1. *CH3CH(CH3)OH → *CH3CH(CH2)OH + *H on CO*-precovered Rh(111), 9.9 CO* nm⁻², lateral cell area: 1.01 nm²: harmonic transition-state theory on r²SCAN+rVV10//rev-vdW-DF2 (remark: the same calculation in rev-vdW-DF2 missed its lab check on clean surfaces' barriers; the slab's lower magnetic state isn't used; may be too fast, as any rise to the separated fragments isn't counted) log10 of the forward rate constant in s⁻¹ (200 °C) 6.1, log10 of the forward rate constant in s⁻¹ (300 °C) 7.2, log10 of the forward rate constant in s⁻¹ (400 °C) 8.0
2. H2O on Si-precovered (16.1 nm⁻²), Si-terminated CoSi2(111), lateral cell area: 1.12 nm²: rev-vdW-DF2 (remark: this method missed its lab check on clean surfaces; it binds differently on the clean surface) change in adsorption energy from the clean surface (positive if weaker) 0.17 eV
3. hydrogen interstitial (H_i) in a-In-Ga-Zn-O with In:Ga:Zn = 1:2:1, total charge +1, hydroxyl O with neighbours Ga (1.85 Å) and In (2.11 Å), 1.57 Å between H and the next O: r²SCAN (remark: a learned potential made the glass; this method's wavenumbers just missed their lab check) harmonic O-H stretch wavenumber 2943 cm-1, O-H bond length 1.003 Å, Bader charge of H 0.65 e
4. HfO2 in the tetragonal P42/nmc phase with 3.12% gadolinium and 3.12% niobium substitution on the cation sublattice, σ = 0, single SQS configuration, Hf30GdNbO64: r²SCAN+rVV10 effective coordination number of O 3.2, mean bond length of O 2.133 Å